Computed values

r²SCAN run on Sc2TiSnN in P4/mmm finished: plasma energy = 2.04 eV, rms Fermi velocity ⟨v_F²⟩^(1/2) = 2.51 ×10⁵ m/s, bulk resistivity × electron mean free path = 34.1 ×10⁻¹⁶ Ω m², lowest free-carrier plasma energy = 1.94 eV, Drude plasma energy (maximum over directions) = 2.23 eV, ρ × λ (best axis) = 30.1 ×10⁻¹⁶ Ω m²
r²SCAN run on PtRh2V in P4/mmm finished: optical reflectivity R at 450 nm = 71 %, optical reflectivity R at 550 nm = 71 %, optical reflectivity R at 633 nm = 71 %, optical reflectivity R at 650 nm = 71 %
r²SCAN run on Ca2LaZn in P4mm finished: electric field gradient (EFG) Vzz at lanthanum nuclei = -3.55 ×10²¹ V/m², asymmetry parameter of the electric field gradient at La = 0.00, La NQCC (absolute value) = 17.7 MHz, highest La NQR frequency = 3.79 MHz, electric field gradient (EFG) Vzz at zinc nuclei = -0.21 ×10²¹ V/m², asymmetry parameter of the electric field gradient at Zn = 0.00
r²SCAN run on AgAu2BaIn3Y2 in Amm2 finished: imaginary part of the interband dielectric function at 0.5 eV = 48, imaginary part of the interband dielectric function at 0.75 eV = 44, imaginary part of the interband dielectric function at 1 eV = 47, imaginary part of the interband dielectric function at 1.25 eV = 32, imaginary part of the interband dielectric function at 1.5 eV = 29, imaginary part of the interband dielectric function at 2 eV = 19
HSE run on Ba2N3W in P-1 finished: calculated bandgap energy = 1.28 eV
r²SCAN run on Mn4Se8Y in R-3m finished: average partial charge on yttrium by Bader partitioning = 1.97 e, average partial charge on manganese by Bader partitioning = 1.20 e, average partial charge on selenium by Bader partitioning = -0.85 e
r2SCAN+rVV10 run on GeKRbS2Se in C2/m finished: electron effective mass along [010] = 0.77 m_0, effective mass of electrons at an angle of 15° to the normal of the ab plane = 0.81 m_0, me* (15° from [100]) = 2.0 m_0
r²SCAN run on Ag2Au3Cu3 in Immm finished: bare conduction-electron plasma energy Ep = 7.95 eV, smallest principal Drude plasma energy ħω_p = 7.62 eV, plasmonic quality factor −ε1/ε2 at 633 nm = 1.9, fraction of incident sunlight absorbed by an opaque specimen = 20 %, luminous transmittance T_lum for a 10 nm thin film = 44 %, width of the hyperbolic region = 0.00 eV
r2SCAN+rVV10 run on BeLa2Sb4 in P-4m2 finished: imaginary part of the interband dielectric function at 3 eV = 14, imaginary part of the interband dielectric function at 5 eV = 9.3
r²SCAN run on AlMn8Zr3 in Cm finished: 11 component of the elastic stiffness tensor in Voigt notation = 156 GPa, 12 component of the elastic stiffness tensor in Voigt notation = 25.1 GPa, 13 component of the elastic stiffness tensor in Voigt notation = 27.3 GPa, 22 component of the elastic stiffness tensor in Voigt notation = 171 GPa, 23 component of the elastic stiffness tensor in Voigt notation = 18.2 GPa, 33 component of the elastic stiffness tensor in Voigt notation = 171 GPa
r²SCAN run on O9P2Sb2Zn in P2_12_12_1 finished: hole effective mass along the b axis = 2.1 m_0, hole effective mass along the a axis = 2.3 m_0, hole effective mass along the c axis = 21 m_0
r²SCAN run on skutterudite EuP12Ru4 finished: density of electronic states at εF = 0.20 per eV per atom